First-principles data

ordered Mg$_{0.2}$Zn$_{0.4}$Cd$_{0.4}$O [Cm] by SevenNet-0 (machine-learned potential) -> transverse speed of sound in a polycrystal 2.375 km/s, elastic Debye temperature 330.3 K
ordered MgZnSi$_{0.5}$Ge$_{0.5}$O$_4$ [Imm2] by SevenNet-0 (machine-learned potential) -> transverse speed of sound in a polycrystal 4.121 km/s, elastic Debye temperature 631.3 K
Bi$_2$Li$_9$Sb [Immm] by SevenNet-l3i5+D3(BJ) (machine-learned potential) -> transverse speed of sound in a polycrystal 1.925 km/s, elastic Debye temperature 247.9 K
In$_3$Al$_3$As$_2$PBi$_3$ [Cm] by PET-OMat-S+D3(BJ) (machine-learned potential) -> transverse speed of sound in a polycrystal 2.046 km/s, elastic Debye temperature 219.3 K
ordered Mg$_{1.5}$Zn$_{0.5}$Si$_{0.5}$Ge$_{0.5}$O$_4$ [P3m1] by MACE-MPA-0+D3(BJ) (machine-learned potential) -> transverse speed of sound in a polycrystal 3.304 km/s, elastic Debye temperature 497.8 K
ordered In$_{0.5}$Ga$_{0.5}$AlSeS$_2$ [Pm] by PET-OMat-S (machine-learned potential) -> transverse speed of sound in a polycrystal 1.899 km/s, elastic Debye temperature 214.4 K
HgCd$_3$Mg$_2$Te$_6$ [C2] by PET-MAD-S 1.6+D3(BJ) (machine-learned potential) -> transverse speed of sound in a polycrystal 1.438 km/s, elastic Debye temperature 148.9 K
NiCu$_4$La [Cmmm] by PET-OMat-S (machine-learned potential) -> transverse speed of sound in a polycrystal 2.142 km/s, elastic Debye temperature 287.6 K; vs expt.: NiCu4La (Haucke compound, P6/mmm): Debye temperature 295 K (polycrystal, calorimetric, low-temperature calorimetry)
AlGaNP [Pmc2$_1$] by DFT (PBEsol) -> transverse speed of sound in a polycrystal 4.128 km/s, elastic Debye temperature 554.8 K
MnSc$_2$S$_3$ [Immm] by PET-OMat-S (machine-learned potential) (remark: not the ground state) -> transverse speed of sound in a polycrystal 3.220 km/s, elastic Debye temperature 414.1 K
ordered CdSe$_{0.5}$S$_{0.25}$Te$_{0.25}$ [Pmm2] by Stillinger-Weber (force field) -> transverse speed of sound in a polycrystal 2.284 km/s, elastic Debye temperature 247.8 K
Ti$_6$WTaC$_8$ [P2/m] by GFN1-xTB (tight binding) -> transverse speed of sound in a polycrystal 4.394 km/s, elastic Debye temperature 687.9 K
ZrSnGe2O8 [C222] by rigid-ion Morse (force field) -> transverse speed of sound in a polycrystal 3.822 km/s, elastic Debye temperature 557.1 K
ordered Cd$_{0.2}$Mg$_{0.6}$Zn$_{0.2}$Te [Pm] by PET-OMat-S (machine-learned potential) -> transverse speed of sound in a polycrystal 1.754 km/s, elastic Debye temperature 181.1 K
ordered Ba$_{0.75}$Sr$_{0.25}$F$_2$ [Pm$\bar{3}$m] by DFT (LDA) -> transverse speed of sound in a polycrystal 2.445 km/s, elastic Debye temperature 313.4 K
TiZr$_2$Si$_3$O$_{12}$ [P2] by MACE-MPA-0 (machine-learned potential) -> transverse speed of sound in a polycrystal 2.637 km/s, elastic Debye temperature 347.8 K
TaNbRe2Si8 [P-1] by PET-OMAD-S (machine-learned potential) -> transverse speed of sound in a polycrystal 4.009 km/s, elastic Debye temperature 553.2 K
ordered Sc$_{0.25}$Ga$_{0.5}$Al$_{0.25}$N [Cm] by SevenNet-l3i5 (machine-learned potential) -> transverse speed of sound in a polycrystal 4.093 km/s, elastic Debye temperature 633.4 K
Al5AsSb4 [Cm] by PET-OMAD-S (machine-learned potential) -> transverse speed of sound in a polycrystal 2.679 km/s, elastic Debye temperature 293.0 K
PtNi$_5$Si$_3$ [Amm2] by MACE-MPA-0 (machine-learned potential) (remark: doubtful: it relaxed to a cell whose proportions differ from the given one's by over 8%) -> transverse speed of sound in a polycrystal 2.356 km/s, elastic Debye temperature 346.0 K
Al$_4$Ga$_2$P$_3$Sb$_3$ [Pm] by r2SCAN+D3(BJ) -> transverse speed of sound in a polycrystal 3.190 km/s, elastic Debye temperature 364.5 K
ordered Na$_2$Si$_{0.5}$Ge$_{0.5}$O$_3$ [Cm] by MACE-MPA-0 (machine-learned potential) -> transverse speed of sound in a polycrystal 3.271 km/s, elastic Debye temperature 450.9 K
ordered Mg$_{0.5}$Zn$_{0.5}$S$_{0.25}$Se$_{0.25}$Te$_{0.5}$ [Pm] by PET-OMat-S (machine-learned potential) -> transverse speed of sound in a polycrystal 2.122 km/s, elastic Debye temperature 234.4 K
AlSc$_3$Ga$_4$O$_{12}$ [P1] by MACE-MPA-0 (machine-learned potential) -> transverse speed of sound in a polycrystal 3.575 km/s, elastic Debye temperature 525.3 K
Ga$_2$Al$_2$CaO$_7$ [P$\bar{1}$] by DFT (PBE) -> transverse speed of sound in a polycrystal 3.377 km/s, elastic Debye temperature 475.0 K
ordered MgScAl$_{0.5}$Ga$_{0.5}$O$_4$ [Pm] by SevenNet-l3i5 (machine-learned potential) -> transverse speed of sound in a polycrystal 4.178 km/s, elastic Debye temperature 619.7 K
ordered In$_{0.5}$Ga$_{0.25}$Al$_{0.25}$N [Pm] by GFN1-xTB (tight binding) -> transverse speed of sound in a polycrystal 2.603 km/s, elastic Debye temperature 354.0 K
Y2Sc3InAl2N8 [Pm] by PET-MAD-S 1.6 (machine-learned potential) -> transverse speed of sound in a polycrystal 4.666 km/s, elastic Debye temperature 682.3 K
FeScInS4 [Imma] by MACE-MPA-0 (machine-learned potential) -> transverse speed of sound in a polycrystal 2.570 km/s, elastic Debye temperature 310.5 K
Hf$_2$CN [P4/mmm] by DFT (PBE) -> transverse speed of sound in a polycrystal 3.801 km/s, elastic Debye temperature 543.2 K
Al$_{12}$Ni$_2$Rh$_6$Ru$_3$Ir [Fmm2] by SevenNet-l3i5 (machine-learned potential) -> transverse speed of sound in a polycrystal 2.770 km/s, elastic Debye temperature 391.5 K
ordered K$_{1.5}$Na$_{0.5}$TeO$_3$ [P$\bar{3}$] by DFT (PBEsol) -> transverse speed of sound in a polycrystal 2.117 km/s, elastic Debye temperature 266.4 K